First-principles data

- Ru on the Ti site at the (113) twin boundary in C54 TiSi2, substituting on the most compressed Ti site, one solute atom per 0.72 nm², with a the shortest axis and c the longest: r2SCAN (remark: not checked against measurements) segregation energy from substitutional solution in the TiSi2 bulk (negative when the solute is bound) 0.34 eV
- Mn substituting for Si at the coincidence interface of C54 TiSi2(001) with N-terminated wurtzite AlN(000-1), one solute atom per 0.79 nm², matched at 4:9 surface cells, rotated by 0.1°, AlN strained by 2.5% and 1.9%, with a the shortest axis and c the longest: RPBE (remark: not checked against measurements; an idealized interface, with no sites tried inside the AlN) E_seg at the most stable segregation site, relative to a substitutional site in bulk TiSi2 (negative if bound) -1.58 eV
- Mn substituting for Si at the coincidence interface of C54 TiSi2(001) with two sheets of graphene, substituting for Si 2.0 Å from the interface plane, one solute atom per 0.59 nm², matched at 1:4 surface cells, rotated by 0.1°, graphene strained by -2.8% and -3.4%, with a the shortest axis and c the longest: r²SCAN+rVV10 (remark: not checked against measurements; an idealized interface, with no sites tried inside the graphene) segregation energy from substitutional solution in the TiSi2 bulk (negative when the solute is bound) -1.83 eV
- Mn substituting for Ti at the coincidence interface of C54 TiSi2(001) with Ti-terminated TiN(111), one solute atom per 1.38 nm², matched at 7:19 surface cells, rotated by 4.2°, TiN strained by -3.1% and -3.6%, with a the shortest axis and c the longest: r2SCAN (remark: not checked against measurements; an idealized interface, with no sites tried inside the TiN; the host has moments that may be an artifact; the interface was relaxed in a higher electronic state) E_seg at the most stable segregation site, relative to a substitutional site in bulk TiSi2 (negative if bound) -0.98 eV
- Co substituting for Si at the coherent interface of C54 TiSi2(001) with O-terminated α-quartz SiO2(0001), one solute atom per 0.59 nm², matched at 1:1 surface cells, rotated by 0.1°, SiO2 strained by -2.9% and -3.4%, with a the shortest axis and c the longest: RPBE (remark: not checked against measurements; an idealized interface, with no sites tried inside the SiO2) E_seg at the most stable segregation site, relative to a substitutional site in bulk TiSi2 (negative if bound) -1.66 eV